1. rutile TiO2 with 2 Ga for Ti and 1 O vacancy in 16 formula units, lowest arrangement found, stress-free, space group Cm, the ideal rutile cell's axes a ≤ b, single domain at 0 K and fixed strain: DFT-LDA (remark: the same calculation in r2SCAN+rVV10 missed its lab check; functionals disagree on how polar it is; the cell is polar, so this may be a frozen ferroelectric's response; undoped rutile TiO2 comes out much too soft) c-axis relative permittivity between −1 and +1 MV/cm 212, field-induced polarization at 1 MV/cm along c (stiffer field polarity) 15.98 μC cm⁻², electrostatic energy density stored under a c-axis field of 1 MV/cm in the stiffer sense 6.56 J/cm³, change in c-axis polarization on applying 1 MV/cm along c with the softer polarity 21.31 μC cm⁻², energy storage density at 1 MV/cm in the softer direction along the c axis 8.34 J/cm³
2. a free-standing (111) film of 8 cation layers cut from polar orthorhombic (Pca21) HfO2, polar axis c, with 1 × (F⁻ added on the positive face and O replaced by F on the negative face) per 45 Å² cell: LDA on r2SCAN+rVV10 geometries (remark: not checked against measurements) surface energy σ (mean of both faces, relative to the crystal and free HF and H2O at 0 K) 1.04 J/m², E − E_ref (ref.: bulk monoclinic P21/c with isolated HF and H₂O at 0 K) 230.8 meV per cation, energy of the parent bulk crystal relative to the bulk monoclinic (P21/c) phase 48.6 meV per cation, energy of reaction of HF with the clean slab to give surface charges and H₂O, per charge pair (negative if downhill) -4.183 eV, E_vac(P+ face) − E_vac(P− face) 0.73 eV
3. NbOI₂-structured monolayer NbOCl₂, at +4% strain along the metal-oxygen chain axis with the other axis held, in a form with no polar shift, on the polar form's lattice: r2SCAN meta-GGA (remark: not checked against measurements) energy relative to the polar phase 427.28 meV per 8-atom cell
4. wurtzite GaN (space group P63mc), Os on Ga's site, net spin 1 μB at charge +2 and 0 μB at charge +1: DD-r2SCAN offset ΔQ of the potential energy curve minima for charge states +2 and +1 1.36 amu^½ Å, maximum ionic displacement between the +2 and +1 charge states 0.07 angstrom
5. AlF_ads on tungsten (110): r2SCAN+rVV10//rev-vdW-DF2 (remark: the same calculation in rev-vdW-DF2 missed its lab check) chemisorption or physisorption energy (negative if bound) -3.21 eV, formation energy, ΔE_form, using solid Al, HF gas and H₂ gas as references -2.76 eV
6. gas-phase dissociative ionization e⁻ + GeH2(thf) → GeH(thf)⁺ + H + 2 e⁻, thf: tetrahydrofuran: CCSD(T)//ωB97X-D3(BJ) (remark: not checked against measurements) 0 K thermochemical threshold energy 8.85 eV
7. amorphous phase of InGaZnO₄ (270 K/ps quench), O atom (bonded to 2 In and 1 Zn at 1.87 to 2.21 Å), defect-free, melt-quenched sample 1: LAK on r2SCAN geometries (remark: such values missed their lab check; a learned potential made the glass) electric quadrupole coupling constant C_Q of the O-17 nucleus 5.81 MHz
8. amorphous indium zinc oxide with an atomic In:Zn ratio of 2:1, O atom (bonded to 3 In and 1 Zn; 3.33 Å from the defect) at an O vacancy holding two H (charge 0; as two H on metals; the missing O was bonded to 2 In and 2 Zn; nearest metals In at 2.1 Å, Zn at 2.2 Å, Zn at 2.3 Å, In at 2.3 Å and Zn at 3.3 Å): r2SCAN meta-GGA (remark: such values missed their lab check; a learned potential made the glass) electric quadrupole coupling constant C_Q of the O-17 nucleus 0.78 MHz, asymmetry parameter of the nuclear quadrupole interaction 0.54